First-principles data

## TaW2Mo (Imm2), (010) surface, 11.2 Å film
HSE06 hybrid DFT results
density of states within about 0.2 eV of the Fermi energy: 0.486 states/eV per atom

## CrP₄, slab model of the (001) surface, thickness ≈ 11 Å
HSE06 hybrid DFT results
remark: doubtful
density of states within about 0.2 eV of the Fermi energy: 0.081 states/eV per atom
DOS spin polarization near EF: -25.92 %
largest local spin magnetic moment μ_spin: 2.629 Bohr magnetons

## (001) LaCaSe₂ surface (I4₁/amd, tetragonal), slab thickness = 11.9 Å
r²SCAN+SOC results
remark: doubtful: the k-mesh, or the interpolation on it, may be too coarse
density of states within about 0.2 eV of the Fermi energy: 0.352 states/eV per atom

## (100) Al₄AgNiCo₂ surface (Cmmm, orthorhombic), slab thickness = 9.1 Å
HSE06 hybrid DFT results
density of states within about 0.2 eV of the Fermi energy: 0.250 states/eV per atom

## (110) W₅As₄ surface (I4/m, tetragonal), slab thickness = 6.8 Å
optPBE-vdW results
density of states within about 0.2 eV of the Fermi energy: 0.711 states/eV per atom

## Au₂YMg (P4/mmm, tetragonal)
GGA-PBEsol results
remark: doubtful
density of states within about 0.2 eV of the Fermi energy: 0.502 states/eV per atom
mean Fermi velocity ⟨vF⟩: 6.530 10⁵ m/s

## Zn₂MgSrGe₂ (P-3m1, trigonal)
GGA-PBEsol results
density of states within about 0.2 eV of the Fermi energy: 0.211 states/eV per atom
VRH shear modulus G: 28.76 GPa
Young's modulus E in the Hill approximation: 73.62 GPa
elastic modulus C11: 123.0 GPa
elastic modulus C12: 44.50 GPa
elastic modulus C13: 36.21 GPa

## (100) Al₃Ta₂ surface (Fdd2, orthorhombic), slab thickness = 9.1 Å
r2SCAN meta-GGA results
density of states within about 0.2 eV of the Fermi energy: 0.363 states/eV per atom